{"formula": "osmium monosilicide", "sg": "Pm-3m", "case": "0.2 at.% excess Os", "xc": "PBEsol + dilute-defect thermodynamics", "remark": "the same calculation in r2SCAN missed its lab check on diffusion in compounds", "effective activation energy at 300 °C of diffusion by the Os vacancy, formation plus migration [eV]": 6.96, "effective activation energy at 300 °C of diffusion by the Si vacancy, formation plus migration [eV]": 2.12, "effective activation energy at 300 °C of diffusion by the Os antisite-vacancy pair, formation plus migration [eV]": 2.97, "effective activation energy at 300 °C of diffusion by the Si antisite-vacancy pair, formation plus migration [eV]": 10.48, "effective activation energy at 300 °C of diffusion by the Si interstitial, formation plus migration [eV]": 7.96}